Benchmark for CuPt-ordered InGaP2 (R3m)

Band gap
- calculated, mBJ: 1.69 eV
- calculated, DFT-HSE06: 1.49 eV
- calculated, GW (G₀W₀@r²SCAN): 1.59 eV
- calculated, DFT-PBE: 0.53 eV
- calculated, DFT (LDA): 0.54 eV
- calculated, DD-r²SCANH with spin-orbit coupling: 1.55 eV
- calculated, HSE06@PBE: 1.44 eV
- calculated, GW (G₀W₀@PBE): 1.21 eV
- calculated, GLLB-SC: 1.23 eV
- calculated, GW (G₀W₀@PBEsol): 1.18 eV
- calculated, PBE0: 2.21 eV
- calculated, DD-RSH-CAM with spin-orbit coupling: 1.52 eV
- calculated, revPBE+D3(BJ): 0.87 eV
- calculated, TPSS: 0.71 eV
- measured: 1.85 eV (CuPt-ordered, 298 K, ordered alloy, smallest gap observed)
- measured: 1.8 eV (spontaneously ordered sample, approximate value)